First-principles data

formula & case & method & remark & mean energy of the minority-spin Nb d level in the conduction band (above the valence band edge) [eV] & bottom of the minority-spin Nb d level in the conduction band (above the valence band edge) [eV] & top of the minority-spin Nb d level in the conduction band (above the valence band edge) [eV] & filling of the minority-spin Nb d level in the conduction band [%] & share on Nb of the minority-spin Nb d level in the conduction band [%] \\
\hline
SnO2 (P42/mnm) at a substitutional Nb doping level of 8.6×10²⁰/cm³ (3.12% of Sn positions) & periodic array of neutral dopants, at the undoped r2SCAN lattice, no spin-orbit coupling & TASK on r2SCAN geometries & not checked against measurements; dopant states pin the Fermi level, so the carrier count is an estimate & 5.32 & 4.96 & 5.66 & 0.0 & 62 \\